Simulation summary

Task: estimate the PBEsol result for Fe4Pd4Ni5 (space group I4/m).
Answer: bulk modulus 204 GPa

Task: estimate the MS-B86bl result for tetragonal AgAs2PdSr (space group P4/nmm).
Answer: density of states within about 0.2 eV of the Fermi level 0.270 states/eV per atom

Task: estimate the SevenNet-l3i5 (machine-learned potential) result for Ca3Pt4Ga2 (space group C2/m).
Answer: shear modulus (Hill average) 26.32 GPa, Young's modulus (Hill average) 71.04 GPa, Poisson's ratio (Hill average) 0.349, longitudinal speed of sound in a polycrystal 3.561 km/s, transverse speed of sound in a polycrystal 1.714 km/s and elastic Debye temperature 206.6 K

Task: estimate the r2SCAN result for Mn3Al9Ga (space group Cc) (far pair).
Answer: density of states within about 0.4 eV of the Fermi level 0.394 states/eV per atom, spin polarisation near the Fermi level -14.29 %, net spin moment of the cell 10.76 μB, largest spin moment on one atom 2.165 μB and interaction energy of the pair (negative for attraction) 0.008 eV

Q: What does HSE12s give for Au8In (space group C2/m) (remark: doubtful)?
A: The density of states within about 0.2 eV of the Fermi level is 0.235 states/eV per atom.

Q: What does r²SCAN+SOC give for a (1 1 0)-oriented surface of tetragonal Cl5Cs4Tl (space group I4) (22.7 Å slab) (remark: doubtful: it includes the strain energy of another functional's geometry)?
A: The surface energy is 0.17 J/m².

Q: What does PBEsol give for a (1 0 0)-oriented surface of tetragonal CuHfTi (space group P4/nmm) (7.6 Å slab)?
A: The density of states within about 0.2 eV of the Fermi level is 1.135 states/eV per atom.

Q: What does r2SCAN give for Heusler Co2MnGa (space group Fm-3m)?
A: The density of states within about 0.4 eV of the Fermi level is 0.710 states/eV per atom, the spin polarisation near the Fermi level is 19.03 % and the largest spin moment on one atom is 2.843 μB.
Measurements on Co2MnGa (Fm-3m) find an ordered moment of 3 μB (L21, for Mn).

Task: estimate the r²SCAN+SOC result for orthorhombic BSSe2Y4 (space group Cmmm).
Answer: formation energy -1.74 eV per atom

Task: estimate the HISS result for MgGa2Te4 (space group I-42m).
Answer: theoretical band gap 1.62 eV

Q: What does PBEsol give for Pd substituting for Ru in Ca2Ru2O7 (space group I41/amd) (1 in 8)?
A: The substitution energy is 1.95 eV.

Q: What does r2SCAN give for a (1 0 1)-oriented surface of tetragonal AlSc5Zn4 (space group P4/mmm) (13.0 Å slab)?
A: The work function is 3.64 eV.

Task: estimate the r²SCAN+rVV10 result for jimboite (B2Mn3O6) (remark: not the ground state).
Answer: largest spin moment on one atom 4.416 μB

Q: What does MS-PBEl give for a (1 1 0)-oriented surface of tetragonal CaPt2Y (space group P4/mmm) (12.2 Å slab)?
A: The work function is 3.02 eV.

Task: estimate the r2SCAN result for a (1 1 0)-oriented surface of orthorhombic palladium monogermanide (6.1 Å slab).
Answer: work function 4.61 eV

Q: What does HSE06 give for a neutral Rh vacancy defect (site 2 of 3) in orthorhombic BiRh4Sb3Sr2 (space group C222) (30-atom host supercell, chemical potentials taken from the elemental phases) (remark: doubtful: it includes the strain energy of another functional's geometry)?
A: The formation energy is 1.04 eV.

Task: estimate the HSE06+D3 result for an ultrathin sheet of monoclinic At4MgSn (space group C2/m) (1L).
Answer: mean distance to the nearest neighbour 3.077 Å, height between the outermost atoms 3.711 Å, lattice constant a 4.407 Å and lattice constant b 7.787 Å

Q: What does PBEsol give for a (0 0 1)-oriented surface of tetragonal Ni2YZn4 (space group P4_2/mnm) (6.0 Å slab)?
A: The theoretical band gap is 0.00 eV.

Q: What does HSE06 give for orthorhombic HfS4Zr7 (space group Cmc2_1) (dopants on mutually distant sites)?
A: The density of states within about 0.4 eV of the Fermi level is 0.345 states/eV per atom.

Q: What does PBEsol give for a (1 0 0)-oriented surface of orthorhombic AlGa2Sb3 (space group Cmc2_1) (6.5 Å slab)?
A: The surface energy is 0.51 J/m².

Task: estimate the vdW-DF3-opt1 result for a (1 1 0)-oriented surface of cubic AlIrMgZr (space group F-43m) (6.8 Å slab) (remark: doubtful: it includes the strain energy of another functional's geometry).
Answer: surface energy 1.68 J/m²

Q: What does r2SCAN give for the (100) surface of ZrTiSi2 (space group Pmn21) (7.4 Å film)?
A: The density of states within about 0.2 eV of the Fermi level is 0.544 states/eV per atom.

Task: estimate the PBEsol result for the (100) surface of Sr2ZnWO6 (space group I4/m) (8.3 Å film).
Answer: ionization potential 5.54 eV

Q: What does r2SCAN give for a (0 1 0)-oriented surface of orthorhombic CuLa2Mg4Pt (space group Amm2) (6.5 Å slab)?
A: The work function is 3.15 eV.

Task: estimate the SCAN result for cubic AsMnRu2 (space group Fm-3m).
Answer: net magnetic moment 0.99 μB per atom

Q: What does r²SCAN+SOC give for a neutral Zn-on-Zr antisite (site 2 of 2) in tetragonal ScZn5Zr4 (space group P4/mmm) (40-atom host supercell, chemical potentials taken from the elemental phases) (remark: doubtful: it includes the strain energy of another functional's geometry)?
A: The formation energy is 0.73 eV.

Q: What does PBEsol give for a (10-10)-oriented surface of hexagonal Au7Cu2 (space group P-62m) (13.3 Å slab)?
A: The work function is 5.21 eV.

Q: What does PBEsol give for Ag2InGaSeTe3 (space group P1)?
A: The transverse speed of sound in a polycrystal is 1.637 km/s and the elastic Debye temperature is 176.6 K.

Task: estimate the MACE-MPA-0 (machine-learned potential) result for tetragonal Co4Pt5Zn (space group P4/mmm).
Answer: shear modulus (Hill average) 97.89 GPa, Young's modulus (Hill average) 256.9 GPa, elastic constant C11 400.8 GPa, elastic constant C12 109.2 GPa, elastic constant C13 185.7 GPa and elastic constant C33 295.2 GPa

Task: estimate the r²SCAN+rVV10 result for Mn substituting for V in B2 VRu (space group Pm-3m) (12.5% Mn).
Answer: spin polarisation near the Fermi level 53.16 %, net spin moment of the cell 8.289 μB and largest spin moment on one atom 3.836 μB

Task: estimate the r2SCAN result for hexagonal CrPt5 (space group P-62m).
Answer: net magnetic moment 0.45 μB per atom

Q: What does r2SCAN give for triclinic Cl2Ni6O19V6 (space group P1) (pair in the close arrangement) (remark: doubtful)?
A: The shortest distance between the two Cl atoms is 2.963 Å.